First-principles data

Task: estimate the LC-ωPBE-D3(BJ)/SMD//B3LYP-D4 result for the Ge(SiH3)3-H cluster modelling SiGe, with its Ge-H bond oxidized by H2O2 + HF in aqueous solution (3 extra waters included explicitly, relative to the preassociated etchant at 1 M, single-step oxidation path) (remark: this method missed its lab check).
Answer: ΔG(separated reactants → reactant complex) at 25 °C 24.1 kJ/mol, Gibbs energy of the transition state relative to the separated reactants (Ge-O forms, H-O forms, Ge-H breaks, O-O breaks and H transfer, 25 °C) 165.0 kJ/mol and free energy of the product complex with respect to the isolated reactants at 25 °C -335.0 kJ/mol

Task: estimate the PBE0-D3(BJ)/SMD//B3LYP-D4 result for HF-mediated Sc–O bond scission in the Sc2O3 model cluster Sc(OH)F(H2O)-OSc(OH)2(H2O) in water (3 additional explicit waters, etchant concentration 1 mol/L, via initial coordination of the entering group to the metal) (remark: this method missed its lab check; includes the metal's uptake of water; the metal may hold too few waters; forms with a further bridge, which can be much lower, were left out).
Answer: ΔG(separated reactants → reactant complex) at 25 °C -76.3 kJ/mol, G_rel of the 1st TS (forming Sc–F bond, 25 °C, zero at separated reactants) -51.4 kJ/mol, ΔG(INT) relative to isolated reactants (bond unbroken, new metal-bound group other than H₂O, T = 25 °C) -109.0 kJ/mol, Gibbs free energy of TS2 (Sc–O bond cleavage) relative to the separated reactants at 25 °C -69.1 kJ/mol and free energy of the product complex with respect to the isolated reactants at 25 °C -85.4 kJ/mol

Q: What does DLPNO-CCSD(T)/CBS//B3LYP-D4 plus ωB97M-V/SMD solvation give for the Si-O bond-breaking step in wet etching of SiGe (modeled by the SiH2(GeH3)-OH cluster) by liquid water (microsolvated by 3 additional waters, in pure water, associative channel) (remark: this method missed its lab check)?
A: The ΔG(separated reactants → reactant complex) at 25 °C is 17.6 kJ/mol, the Gibbs energy of the addition intermediate at 25 °C measured from the isolated reactants is 100.4 kJ/mol and the free energy of the product complex with respect to the isolated reactants at 25 °C is 16.5 kJ/mol.

Task: estimate the LC-ωPBE-D3(BJ)/SMD//B3LYP-D4 result for the NH3-promoted aqueous-phase hydrolysis of the Si-N linkage in the Si(CH3)2(NH2)-NHSiH3 cluster representing SiCN (associative pathway, 3 additional explicit waters, etchant concentration 1 mol/L) (remark: this method missed its lab check).
Answer: ΔG(separated reactants → reactant complex) at 25 °C 18.3 kJ/mol, ΔG‡(TS1) vs. separated reactants (Si–O formation + H transfer, 25 °C) 83.9 kJ/mol, Gibbs energy of the addition intermediate at 25 °C measured from the isolated reactants 16.9 kJ/mol, G_rel of the second TS (Si–N bond rupture with 2 H transfers, 25 °C, isolated reactants = 0) 59.9 kJ/mol and free energy of the product complex with respect to the isolated reactants at 25 °C -7.9 kJ/mol

Q: What does ωB97M-V/C-PCM//B3LYP-D4 give for Si–O bond cleavage in Si(OSiH3)(OH)2-OSiH3 (a cluster model of SiO2) by F⁻ in aqueous solution (associative pathway, 2 additional explicit waters, etchant concentration 1 mol/L) (remark: this method missed its lab check)?
A: The ΔG(separated reactants → reactant complex) at 25 °C is 1.6 kJ/mol, the G_rel of the 1st TS (forming Si–F bond, 25 °C, zero at separated reactants) is 18.7 kJ/mol, the Gibbs energy of the addition intermediate at 25 °C measured from the isolated reactants is 7.3 kJ/mol, the Gibbs free energy of TS2 (Si–O bond cleavage) relative to the separated reactants at 25 °C is 44.7 kJ/mol and the free energy of the product complex with respect to the isolated reactants at 25 °C is 20.4 kJ/mol.

Task: estimate the r2SCAN-D4/SMD//B3LYP-D4 result for the aqueous cleavage of the In-P bond of In(OH)2(H2O)-PH2 (a cluster model of InP) by water (3 further explicit waters, in pure water, hydrolysis) (remark: this method missed its lab check; includes the metal's uptake of water; the metal may hold too few waters).
Answer: ΔG(separated reactants → reactant complex) at 25 °C -18.9 kJ/mol and free energy of the product complex with respect to the isolated reactants at 25 °C 17.6 kJ/mol

Q: What does PBE0-D3(BJ)/SMD//B3LYP-D4 give for acid hydrolysis of the Si–N bond of SiF2-NH in the SiF2NH(SiH2NH)3 ring (silicon nitride cluster model) with H3O⁺ in aqueous solution (associative pathway, 3 additional explicit waters, etchant concentration 1 mol/L) (remark: this method missed its lab check)?
A: The ΔG(separated reactants → reactant complex) at 25 °C is 29.6 kJ/mol, the G_rel of the 1st TS (forming Si–O bond, 25 °C, zero at separated reactants) is 51.7 kJ/mol, the relative Gibbs energy of intermediate 1 (adduct, 25 °C, separated reactants = 0) is 18.9 kJ/mol, the ΔG of the second intermediate vs. separated reactants (adduct, 25 °C) is 11.6 kJ/mol, the Gibbs free energy of TS3 (Si-N bond cleavage) relative to the separated reactants at 25 °C is 28.1 kJ/mol and the free energy of the product complex with respect to the isolated reactants at 25 °C is -45.6 kJ/mol.

Task: estimate the LC-ωPBE-D3(BJ)/SMD//B3LYP-D4 result for aqueous-phase scission of the silicon–nitrogen bond in Si(CH3)3-NHSiH3 (a molecular model for SiCN) by the H2F3⁻ ion (direct mechanism with no adduct intermediate, 3 additional explicit waters, etchant concentration 1 mol/L) (remark: this method missed its lab check).
Answer: ΔG(separated reactants → reactant complex) at 25 °C 17.1 kJ/mol, ΔG(separated reactants → TS, 25 °C) for concerted Si–F formation, Si–N cleavage and H transfer 54.7 kJ/mol and free energy of the product complex with respect to the isolated reactants at 25 °C -1.7 kJ/mol

Task: estimate the ωB97M-V/SMD//B3LYP-D4 result for breaking of the Ge–O bond of cluster Ge(GeH3)(OH)2–OGeH3 (model of the native oxide on germanium) by HCl in water (extra explicit H2O: 3, etchant: 1 mol/L, preassociated, mechanism: associative) (remark: this method missed its lab check).
Answer: ΔG(separated reactants → reactant complex) at 25 °C 7.0 kJ/mol, ΔG‡(TS1) vs. separated reactants (Ge–Cl formation + H transfer, 25 °C) 17.5 kJ/mol, Gibbs energy of the addition intermediate at 25 °C measured from the isolated reactants 9.3 kJ/mol, Gibbs free energy of TS2 (Ge–O bond cleavage) relative to the separated reactants at 25 °C 16.0 kJ/mol and free energy of the product complex with respect to the isolated reactants at 25 °C 8.7 kJ/mol

Task: estimate the PBE0-D3(BJ)/SMD//B3LYP-D4 result for the aqueous cleavage of the Si-Ge bond of SiH-Ge at a corner of a ten-atom cage cut from silicon and capped with H, as on a (111) face, with Si elsewhere (a cluster model of SiGe) by water (microsolvated by 3 additional waters, in pure water, associative channel) (remark: this method missed its lab check).
Answer: ΔG(separated reactants → reactant complex) at 25 °C 16.7 kJ/mol, G_rel of the 1st TS (Si–O formation with 2-fold H transfer, 25 °C, separated reactants as reference) 98.5 kJ/mol, relative Gibbs energy of intermediate 1 (adduct, 25 °C, separated reactants = 0) 90.3 kJ/mol, Gibbs free energy change at 25 °C from the separated reactants to the second intermediate, with the bond broken and a new group bonded to the central atom 105.9 kJ/mol, relative free energy of TS3 (2 H transfers, 25 °C, isolated reactants = 0) 106.3 kJ/mol and free energy of the product complex with respect to the isolated reactants at 25 °C 9.0 kJ/mol

Task: estimate the LC-ωPBE-D3(BJ)/SMD//B3LYP-D4 result for the aqueous cleavage of the Si-H bond of Si(OSiH3)(SiH3)2-H (a cluster model of silicon's native oxide) by HF with H3O⁺ (extra explicit H2O: 3, etchant: 1 mol/L, preassociated, mechanism: associative) (remark: this method missed its lab check).
Answer: ΔG(separated reactants → reactant complex) at 25 °C 31.0 kJ/mol, G_rel of the 1st TS (Si–F formation with 2-fold H transfer, 25 °C, separated reactants as reference) 57.4 kJ/mol, relative Gibbs energy of intermediate 1 (adduct, 25 °C, separated reactants = 0) 51.0 kJ/mol, free energy of the hydrogen-transfer transition state TS2 with respect to the isolated reactants at 25 °C 56.9 kJ/mol, ΔG of the second intermediate vs. separated reactants (adduct, 25 °C) 56.3 kJ/mol and Gibbs energy of the third transition state relative to the separated reactants, Si-H breaks and H transfer, 25 °C 89.9 kJ/mol

Q: What does ωB97M-V/SMD//B3LYP-D4 give for the aqueous oxidation of the Ge-Ge bond of Ge(GeH3)3-GeH3 (a cluster model of germanium) by H2O2 with HCl (3 further explicit waters, etchant at 1 mol/L, its parts already together, one-step oxidation) (remark: this method missed its lab check)?
A: The ΔG(separated reactants → reactant complex) at 25 °C is 23.1 kJ/mol and the free energy of the product complex with respect to the isolated reactants at 25 °C is -328.7 kJ/mol.

Q: What does r2SCAN-D4/SMD//B3LYP-D4 give for the aqueous cleavage of the Si-O bond of Si(OH)3-OH by water (helped by ethylenediamine) (3 further explicit waters, etchant at 1 mol/L, associative path) (remark: this method missed its lab check)?
A: The ΔG(separated reactants → reactant complex) at 25 °C is -9.1 kJ/mol, the ΔG‡(TS1) vs. separated reactants (Si–O formation + H transfer, 25 °C) is 41.4 kJ/mol, the Gibbs energy of the addition intermediate at 25 °C measured from the isolated reactants is 26.1 kJ/mol, the G_rel of the second TS (Si–O bond rupture with 2 H transfers, 25 °C, isolated reactants = 0) is 39.8 kJ/mol and the free energy of the product complex with respect to the isolated reactants at 25 °C is -8.6 kJ/mol.

Task: estimate the ωB97M-V/C-PCM//B3LYP-D4 result for the aqueous cleavage of the Si-Si bond of SiF3-SiH2PH2 (a cluster model of phosphorus-doped silicon) by water (microsolvated by 3 additional waters, in pure water, associative channel) (remark: this method missed its lab check).
Answer: ΔG(separated reactants → reactant complex) at 25 °C 23.3 kJ/mol, ΔG‡(TS1) vs. separated reactants (Si–O formation + H transfer, 25 °C) 51.3 kJ/mol, Gibbs energy of the addition intermediate at 25 °C measured from the isolated reactants 23.9 kJ/mol, ΔG(separated reactants → TS2) at 25 °C (H transfer with Si–Si bond breaking) 101.6 kJ/mol and free energy of the product complex with respect to the isolated reactants at 25 °C -88.9 kJ/mol

Task: estimate the ωB97M-V/SMD//B3LYP-D4 result for HF-mediated Ge–Si bond scission in the SiGe model cluster GeH2F-SiH3 in water (direct mechanism with no adduct intermediate, 3 additional explicit waters, etchant concentration 1 mol/L) (remark: this method missed its lab check).
Answer: ΔG(separated reactants → reactant complex) at 25 °C 20.5 kJ/mol, relative Gibbs energy of the TS at 25 °C (Ge-F formation, Ge-Si cleavage and 3 H transfers, separated reactants = 0) 159.3 kJ/mol and free energy of the product complex with respect to the isolated reactants at 25 °C -8.0 kJ/mol

Q: What does PBE0-D3(BJ)/SMD//B3LYP-D4 give for the aqueous oxidation of the Si-Si bond of Si(OH)3-SiH2PH2 (a cluster model of phosphorus-doped silicon) by H2O2 (microsolvated by 3 additional H2O, c(etchant) = 1 mol/L, oxidation in multiple steps) (remark: this method missed its lab check)?
A: The ΔG(separated reactants → reactant complex) at 25 °C is 20.5 kJ/mol, the ΔG‡(TS1) vs. separated reactants (Si–O formation + H transfer, 25 °C) is 73.5 kJ/mol, the relative Gibbs energy of intermediate 1 (adduct, 25 °C, separated reactants = 0) is 67.6 kJ/mol, the ΔG of the second intermediate vs. separated reactants (adduct, 25 °C) is 61.1 kJ/mol, the Gibbs energy of the third transition state relative to the separated reactants (Si-O forms, Si-Si breaks, O-O breaks and 2 H transfers, 25 °C) is 91.6 kJ/mol and the free energy of the product complex with respect to the isolated reactants at 25 °C is -514.3 kJ/mol.

Q: What does r2SCAN-D4/SMD//B3LYP-D4 give for aqueous-phase scission of the germanium–silicon bond in GeH2(SiH3)-SiH3 (a molecular model for SiGe) by the OH⁻ ion (without additional explicit water molecules, etchant 1 mol L⁻¹, direct path (no adduct)) (remark: this method missed its lab check; with so few waters the separated reactants lie too high, so the etchant seems too reactive)?
A: The ΔG(separated reactants → reactant complex) at 25 °C is 14.5 kJ/mol, the Gibbs free energy of the intermediate (bond cleaved, new group on the central atom) relative to the separated reactants at 25 °C is 47.6 kJ/mol, the free energy of the hydrogen-transfer transition state TS2 with respect to the isolated reactants at 25 °C is 58.9 kJ/mol and the free energy of the product complex with respect to the isolated reactants at 25 °C is 10.8 kJ/mol.

Task: estimate the ωB97M-V/C-PCM//B3LYP-D4 result for the splitting of the silicon–oxygen bond in SiF3-OH by the joint action of H3PO4 and the H3O⁺ cation in water (extra explicit H2O: 3, etchant: 1 mol/L, preassociated, mechanism: associative) (remark: this method missed its lab check).
Answer: ΔG(separated reactants → reactant complex) at 25 °C 47.7 kJ/mol, G_rel of the 1st TS (forming Si–O bond, 25 °C, zero at separated reactants) 50.6 kJ/mol, relative Gibbs energy of intermediate 1 (adduct, 25 °C, separated reactants = 0) 27.2 kJ/mol, free energy of the hydrogen-transfer transition state TS2 with respect to the isolated reactants at 25 °C 63.4 kJ/mol, ΔG of the second intermediate vs. separated reactants (adduct, 25 °C) 34.4 kJ/mol and G(TS3, Si-O breaking + H transfer) − G(separated reactants) at 25 °C 75.3 kJ/mol

Q: What does LC-ωPBE-D3(BJ)/SMD//B3LYP-D4 give for the aqueous cleavage of the Ga-O bond of GaCl2(H2O)-OGa(OH)2(H2O) (a cluster model of Ga2O3) by H2O2 (keeping its O-O bond) (3 further explicit waters, etchant at 1 mol/L, a path on which the metal first binds the new group) (remark: this method missed its lab check; includes the metal's uptake of water; the metal may hold too few waters; forms with a further bridge, which can be much lower, were left out)?
A: The ΔG(separated reactants → reactant complex) at 25 °C is -2.4 kJ/mol, the ΔG‡(TS1) vs. separated reactants (Ga–O formation + H transfer, 25 °C) is 31.0 kJ/mol, the ΔG(INT) relative to isolated reactants (bond unbroken, new metal-bound group other than H₂O, T = 25 °C) is 0.2 kJ/mol, the Gibbs free energy of TS2 (Ga–O bond cleavage) relative to the separated reactants at 25 °C is 40.7 kJ/mol and the free energy of the product complex with respect to the isolated reactants at 25 °C is 19.2 kJ/mol.

Q: What does ωB97M-V/C-PCM//B3LYP-D4 give for the cleavage of the Si–Si bond in the Si cluster model Si(OH)3-SiH(SiH3)2 by aqueous F⁻ (associative pathway, 3 additional explicit waters, etchant concentration 1 mol/L) (remark: this method missed its lab check)?
A: The ΔG(separated reactants → reactant complex) at 25 °C is 5.4 kJ/mol, the G_rel of the 1st TS (forming Si–F bond, 25 °C, zero at separated reactants) is 35.0 kJ/mol, the relative Gibbs energy of intermediate 1 (adduct, 25 °C, separated reactants = 0) is 17.7 kJ/mol, the relative Gibbs energy of TS2 (Si-Si cleavage, 25 °C, separated reactants = 0) is 25.3 kJ/mol, the Gibbs free energy change at 25 °C from the separated reactants to the second intermediate, with the bond broken and a new group bonded to the central atom is -9.7 kJ/mol and the Gibbs free energy change at 25 °C from the isolated reactants to the third transition state (transfer of hydrogen) is 7.2 kJ/mol.

Task: estimate the r2SCAN-D4/SMD//B3LYP-D4 result for the aqueous cleavage of the Sn-O bond of Sn(OH)3-OZn(OH)(H2O)2 (a cluster model of an oxide of In, Ga, Zn or Sn, such as IGZO or ITO) by acid hydrolysis with H3O⁺ (microsolvated by 3 additional H2O, c(etchant) = 1 mol/L, bond hydrolysis) (remark: this method missed its lab check; includes the metal's uptake of water; the metal may hold too few waters; forms with a further bridge, which can be much lower, were left out).
Answer: ΔG(separated reactants → reactant complex) at 25 °C -138.1 kJ/mol, transition-state Gibbs energy measured from the separated reactants, for breaking of the Sn-O bond and transfer of H, 25 °C -95.6 kJ/mol and free energy of the product complex with respect to the isolated reactants at 25 °C -114.3 kJ/mol

Q: What does ωB97M-V/SMD//B3LYP-D4 give for the SiH(OH)-Si bond along an edge of a ten-atom silicon cage with H caps, as on Si(100), under aqueous H2O2/HF oxidation (3 additional explicit water molecules, 1 M preassociated etchant, stepwise oxidation) (remark: this method missed its lab check)?
A: The ΔG(separated reactants → reactant complex) at 25 °C is 15.1 kJ/mol, the G_rel of the 1st TS (Si–O formation with 5-fold H transfer, 25 °C, separated reactants as reference) is 58.6 kJ/mol, the Gibbs energy of the addition intermediate at 25 °C measured from the isolated reactants is 36.1 kJ/mol, the ΔG(isolated reactants → TS2) at 25 °C (Si-O formation, Si-Si and O-O cleavage and 3 H transfers in TS2) is 73.8 kJ/mol and the free energy of the product complex with respect to the isolated reactants at 25 °C is -485.8 kJ/mol.

Task: estimate the ωB97M-V/SMD//B3LYP-D4 result for the aqueous cleavage of the Si-H bond of SiH2(CH3)-H (a cluster model of hydrogen-rich SiC or SiCO) by water (model with 3 extra explicit waters, reacting directly in pure water without forming an adduct) (remark: this method missed its lab check).
Answer: ΔG(separated reactants → reactant complex) at 25 °C 18.0 kJ/mol, Gibbs free energy of activation for Si–O bond formation, Si–H bond cleavage and 4 H transfers at 25 °C relative to the separated reactants 138.8 kJ/mol and free energy of the product complex with respect to the isolated reactants at 25 °C -49.4 kJ/mol

Q: What does LC-ωPBE-D3(BJ)/SMD//B3LYP-D4 give for the aqueous cleavage of the Ge-O bond of Ge(OGeH3)2(OH)-OGeH3 (a cluster model of GeO2) by OH⁻ (3 further explicit waters, etchant at 1 mol/L, associative path) (remark: this method missed its lab check)?
A: The ΔG(separated reactants → reactant complex) at 25 °C is 0.8 kJ/mol, the G_rel of the 1st TS (Ge–O formation with 2-fold H transfer, 25 °C, separated reactants as reference) is 46.1 kJ/mol, the Gibbs energy of the addition intermediate at 25 °C measured from the isolated reactants is 6.0 kJ/mol, the Gibbs free energy of TS2 (Ge–O bond cleavage) relative to the separated reactants at 25 °C is 36.9 kJ/mol and the free energy of the product complex with respect to the isolated reactants at 25 °C is 10.7 kJ/mol.

Task: estimate the ωB97M-V/SMD//B3LYP-D4 result for HF-induced Ti–N bond rupture in the oxidized titanium nitride surface model TiF3-NH2 under aqueous conditions (3 additional explicit waters, etchant concentration 1 mol/L, via initial coordination of the entering group to the metal) (remark: this method missed its lab check; includes the metal's uptake of water; the metal may hold too few waters).
Answer: ΔG(separated reactants → reactant complex) at 25 °C -96.4 kJ/mol, ΔG‡(TS1) vs. separated reactants (Ti–F formation + H transfer, 25 °C) -66.3 kJ/mol, ΔG(INT) relative to isolated reactants (bond unbroken, new metal-bound group other than H₂O, T = 25 °C) -133.9 kJ/mol, Gibbs free energy of TS2 (Ti–N bond cleavage) relative to the separated reactants at 25 °C -70.3 kJ/mol and free energy of the product complex with respect to the isolated reactants at 25 °C -141.7 kJ/mol

Task: estimate the ωB97M-V/SMD//B3LYP-D4 result for the aqueous cleavage of the Si-H bond of Si(SiH3)(OH)2-H (a cluster model of silicon) by acid hydrolysis with H3O⁺ (3 further explicit waters, etchant at 1 mol/L, direct path with no adduct) (remark: this method missed its lab check; probably too high, as the hydronium must stay beside the bond).
Answer: ΔG(separated reactants → reactant complex) at 25 °C 30.7 kJ/mol, Gibbs free energy of activation for Si–O bond formation, Si–H bond cleavage and 2 H transfers at 25 °C relative to the separated reactants 113.7 kJ/mol and free energy of the product complex with respect to the isolated reactants at 25 °C -45.0 kJ/mol

Task: estimate the ωB97M-V/SMD//B3LYP-D4 result for the bond-breaking attack of HF with HOAc on the Si–Si bond of the Si model cluster SiH(SiH3)2-SiH3 in water (extra explicit H2O: 3, etchant: 1 mol/L, preassociated, mechanism: associative) (remark: this method missed its lab check).
Answer: ΔG(separated reactants → reactant complex) at 25 °C 23.1 kJ/mol

Q: What does r2SCAN-D4/SMD//B3LYP-D4 give for the Si-N bond-breaking step in wet etching of SiCN (modeled by the SiF3-NHCH3 cluster) by liquid water (microsolvated by 3 additional waters, in pure water, associative channel) (remark: this method missed its lab check)?
A: The ΔG(separated reactants → reactant complex) at 25 °C is 22.2 kJ/mol, the relative Gibbs energy of intermediate 1 (adduct, 25 °C, separated reactants = 0) is 4.4 kJ/mol, the ΔG of the second intermediate vs. separated reactants (adduct, 25 °C) is 4.5 kJ/mol, the Gibbs energy ΔG at 25 °C of the third intermediate (an adduct) referenced to infinitely separated reactants is -61.8 kJ/mol, the fourth transition-state free energy with respect to infinitely separated reactants (silicon–nitrogen bond cleavage, 25 °C) is -16.0 kJ/mol and the free energy of the product complex with respect to the isolated reactants at 25 °C is -100.2 kJ/mol.

Q: What does r2SCAN-D4/SMD//B3LYP-D4 give for Mo–O bond cleavage in MoO2(OH)-OMoO2OH (a cluster model of MoO3) by F⁻ in aqueous solution (1 further explicit water, [etchant] = 1 M, path with the metal binding the incoming group first) (remark: this method missed its lab check; includes the metal's uptake of water; the metal may hold too few waters; with so few waters the separated reactants lie too high, so the etchant seems too reactive; forms with a further bridge, which can be much lower, were left out)?
A: The ΔG(separated reactants → reactant complex) at 25 °C is -73.2 kJ/mol, the ΔG‡(TS1) vs. separated reactants (Mo–F formation + H transfer, 25 °C) is -67.2 kJ/mol, the ΔG(INT) relative to isolated reactants (bond unbroken, new metal-bound group other than H₂O, T = 25 °C) is -91.5 kJ/mol, the G_rel of the second TS (Mo–O bond rupture with 2 H transfers, 25 °C, isolated reactants = 0) is -65.8 kJ/mol and the free energy of the product complex with respect to the isolated reactants at 25 °C is -72.6 kJ/mol.

Task: estimate the ωB97M-V/C-PCM//B3LYP-D4 result for the aqueous cleavage of the Si-Si bond of Si(SiH3)3-SiH3 (a cluster model of silicon) by OH⁻ (3 further explicit waters, etchant at 1 mol/L, associative path) (remark: this method missed its lab check).
Answer: ΔG(separated reactants → reactant complex) at 25 °C 43.2 kJ/mol, G_rel of the 1st TS (forming Si–O bond, 25 °C, zero at separated reactants) 45.8 kJ/mol, relative Gibbs energy of intermediate 1 (adduct, 25 °C, separated reactants = 0) 37.0 kJ/mol, Gibbs free energy change at 25 °C from the separated reactants to the second intermediate, with the bond broken and a new group bonded to the central atom 32.5 kJ/mol, Gibbs free energy change at 25 °C from the isolated reactants to the third transition state (transfer of hydrogen) 51.6 kJ/mol and free energy of the product complex with respect to the isolated reactants at 25 °C -49.1 kJ/mol

Q: What does ωB97M-V/SMD//B3LYP-D4 give for HCl-induced Mo–N bond rupture in the oxidized molybdenum nitride surface model MoO2(OH)-NHMoO2OH under aqueous conditions (3 extra explicit H2O, [preassociated etchant] = 1 M, via initial coordination of the entering group to the metal) (remark: this method missed its lab check; includes the metal's uptake of water; the metal may hold too few waters; forms with a further bridge, which can be much lower, were left out)?
A: The ΔG(separated reactants → reactant complex) at 25 °C is -34.9 kJ/mol, the G_rel of the 1st TS (forming Mo–Cl bond, 25 °C, zero at separated reactants) is -11.0 kJ/mol, the ΔG(INT) relative to isolated reactants (bond unbroken, new metal-bound group other than H₂O, T = 25 °C) is -30.8 kJ/mol, the Gibbs free energy ΔG at 25 °C of the second transition state, in which the Mo–N bond breaks and H is transferred, referenced to infinitely separated reactants is -7.9 kJ/mol and the free energy of the product complex with respect to the isolated reactants at 25 °C is -90.0 kJ/mol.

Q: What does r2SCAN-D4/SMD//B3LYP-D4 give for HO2⁻ cleavage of the Si–N bond in Si(NH2)(OH)2–NHSiH3 (Si3N4 cluster model) in aqueous solution, without O–O bond scission (associative pathway, 3 additional explicit waters, etchant concentration 1 mol/L) (remark: this method missed its lab check)?
A: The ΔG(separated reactants → reactant complex) at 25 °C is -8.5 kJ/mol, the G_rel of the 1st TS (forming Si–O bond, 25 °C, zero at separated reactants) is 27.0 kJ/mol, the relative Gibbs energy of intermediate 1 (adduct, 25 °C, separated reactants = 0) is 10.2 kJ/mol, the free energy of the hydrogen-transfer transition state TS2 with respect to the isolated reactants at 25 °C is 24.5 kJ/mol, the ΔG of the second intermediate vs. separated reactants (adduct, 25 °C) is 21.4 kJ/mol and the Gibbs free energy of TS3 (Si-N bond cleavage) relative to the separated reactants at 25 °C is 23.6 kJ/mol.